the aqueous cleavage of the Ti-N bond of Ti(OH)3-NH2 (a cluster model of the oxidised surface of a nitride of Ti) by HO2⁻ (keeping its O-O bond), 3 further explicit waters, etchant at 1 mol/L, a path on which the metal first binds the new group | B3LYP-D4/C-PCM (remark: this method missed its lab check; the metal has fewer neighbors than in many solids, so may react far more easily than its film; the metal may hold too few waters; ωB97M-V's barriers on metals are below measured ones) | free-energy increase ΔG at 25 °C between the two states identified by ωB97M-V as setting the barrier: 26.7 kJ mol⁻¹
oxidative attack of H2O2 on the Ge–Se bond of the GeH2(OH)–SeGeH3 cluster model of GeSe in water, 3 further explicit waters, etchant at 1 mol/L, multistep oxidation | B3LYP-D4/C-PCM (remark: this method missed its lab check; B3LYP-D4 and ωB97M-V disagree, so the saddle may be misplaced) | free-energy increase ΔG at 25 °C between the two states identified by ωB97M-V as setting the barrier: 90.9 kJ mol⁻¹
the aqueous oxidation of the Si-Si bond of SiH2F-SiH3 (a cluster model of silicon) by peracetic acid with HF, 3 further explicit waters, etchant at 1 mol/L, its parts already together, multistep oxidation | B3LYP-D4/C-PCM (remark: this method missed its lab check) | free-energy increase ΔG at 25 °C between the two states identified by ωB97M-V as setting the barrier: 58.5 kJ mol⁻¹
water-phase oxidation of Si-H in the SiGe model cluster SiH(GeH3)2-H by H2O2 with NH3, 3 further explicit waters, etchant at 1 mol/L, its parts already together, multistep oxidation | B3LYP-D4/C-PCM (remark: this method missed its lab check) | free-energy increase ΔG at 25 °C between the two states identified by ωB97M-V as setting the barrier: 108.6 kJ mol⁻¹
the aqueous oxidation of the Si-H bond of Si(SiH3)(CH3)(OH)-H (a cluster model of silicon with carbon) by peracetic acid, 3 further explicit waters, etchant at 1 mol/L, multistep oxidation | B3LYP-D4/C-PCM (remark: this method missed its lab check) | free-energy increase ΔG at 25 °C between the two states identified by ωB97M-V as setting the barrier: 91.3 kJ mol⁻¹
the aqueous oxidation of the Ge-Si bond of GeH(SiH3)2-SiH3 (a cluster model of SiGe) by peracetic acid with HF, 3 further explicit waters, etchant at 1 mol/L, its parts already together, one-step oxidation | B3LYP-D4/C-PCM (remark: this method missed its lab check; ωB97M-V's barriers for Ge and SiGe are far above those from measured etch rates) | free-energy increase ΔG at 25 °C between the two states identified by ωB97M-V as setting the barrier: 106.9 kJ mol⁻¹
Mo-O bond breaking by H2SO4(aq) in MoO3 modeled as a MoO2(OH)-OMoO2OH cluster, 3 further explicit waters, etchant at 1 mol/L, its parts already together, a path on which the metal first binds the new group | B3LYP-D4/C-PCM (remark: this method missed its lab check; the metal has fewer neighbors than in many solids, so may react far more easily than its film; the metal may hold too few waters; ωB97M-V's barriers on metals are below measured ones; forms with a further bridge, which can be much lower, were left out) | free-energy increase ΔG at 25 °C between the two states identified by ωB97M-V as setting the barrier: 41.6 kJ mol⁻¹
splitting of the Si–H bond of the silicon-mimicking cluster Si(SiH3)F2-H by a water molecule with H3PO4 assisting in aqueous media, 3 further explicit waters, etchant at 1 mol/L, associative path | B3LYP-D4/C-PCM (remark: this method missed its lab check) | free-energy increase ΔG at 25 °C between the two states identified by ωB97M-V as setting the barrier: 75.3 kJ mol⁻¹